{"formula": "BiAsO4", "sg": "P3121", "xc": "PBE", "enthalpy of formation [eV per atom]": -1.29, "experimental value": "BiAsO4 (phase not stated): formation enthalpy = -795.21 kJ/mol (298.15 K)"}